Compound	Space group	Case	Method	Remark	ΔEf [eV]
NbWS4	-	neutral S vacancy (next to 2 Nb and 1 W) in a sheet, 36-atom cell, from the pure elements	GGA-PBEsol	doubtful: it includes the strain energy of another functional's geometry	2.90
MgV2O6	Amm2	neutral oxygen vacancy (1-fold site), 36-atom cell, μi = μi(pure element)	GGA-PBEsol	-	3.70
TaAsO5	Pnma	neutral O vacancy (site 1 of 4), 28-atom cell, from the pure elements	revTPSS	doubtful: it includes the strain energy of another functional's geometry	2.38
Pt2SSe2Te	Pm	neutral Se vacancy (site 1 of 2), 24-atom cell, from the pure elements	PBE+D3(BJ)	-	2.11